Calculations on a complex of a Ge dopant on a Zr site and a Ta dopant on a Zr site in monoclinic zirconium(IV) oxide (P21/c) (charge 0, spin 1/2, about C1 symmetry, nucleus: Zr with 7 O at 2.05 to 2.28 Å, 3.65 Å from the atom with the most spin) with PBEsol on HSE06 geometries (remark: hardly checked against measurements for such a metal; this charge is never the stable one; the isotropic part is numerically unsure by about 3 MHz; the isotropic part lacks core polarization) yield an isotropic ⁹¹Zr hyperfine coupling a of -5.90 MHz.